DFT results

When bismuth oxyselenide (#139) is calculated with DFT (r2SCAN), the Fröhlich coupling constant α$_h$ is 1.9 and the electron polaron coupling constant α is 0.85.